Calculated properties

Ni1 Pd2 Pt1 Si4 (Pm) (-1.6% (001) biaxial strain) was studied in DFT (PBE), where its unit-cell edge length a equals 5.455 Å, its unit cell dimension b equals 3.429 Å, its lattice parameter c equals 6.084 Å, its crystallographic density D$_{x}$ equals 8.448 g cm⁻³, its mean nearest-neighbour distance equals 2.391 Å and its minimum first-shell coordination distance d$_{min}$ of Si equals 2.354 Å.